Simulation summary

crystal & theory & remark & formation energy relative to Hf(s), CH4(g), NH3(g) and H2(g) [eV] \\
\hline
Hf(MeCp)N adsorbed on Hf/N-terminated HfN(100) & optB88-vdW//rev-vdW-DF2 & the same calculation in rev-vdW-DF2 missed its lab check & 4.00 \\